Computed values

compound, symmetry, system, functional, result
tetragonal MgHg₄Se₄Te, I4̄m2, under biaxial strain of +1.2% in the (001) plane, PET-OMat-S (machine-learned potential), "E(ε) − E(0) 1.037 meV atom⁻¹; average in-plane normal stress (+ tensile, − compressive) 0.446 GPa"
tetragonal SrMg₂As₂, I4/mmm, -, HSE06, enthalpy of formation -0.98 eV/atom
monoclinic HfPtSSe₃, Pm, -, r2SCAN+D3(BJ), "⟨d_NN⟩ (Hf site, 6-fold coordination) 2.639 Å"
YNiGa2, R-3m, -, r2SCAN, intrinsic resistivity at 300 K 24.7 μΩ cm